Task: estimate the r2SCAN meta-GGA result for Mg2SiGeO6 (space group Amm2) (2 + 2 superlattice).
Answer: average volume per atom 8.6 A^3/atom

Q: What does r2SCAN meta-GGA give for K2BrCl (space group P4/mmm) (1 + 1 superlattice)?
A: The average volume per atom is 33.7 A^3/atom.